Computed values

When interstitial Ta in 4H-SiC in P63mc (4H polytype, charge 0, spin 1/2, about C3v symmetry, nucleus: C with 4 Si at 1.87 to 1.89 Å, 5.03 Å from the atom with the most spin, mean of 3 alike) is calculated with PBEsol on HSE06 geometries, the ¹³C isotropic hyperfine parameter a_iso is 12.9 MHz, the anisotropic ¹³C HFC A_aniso (A∥ = A_iso + 2A_aniso) is 0.60 MHz and the atomic spin population (Voronoi partitioning) is 0.007 electrons.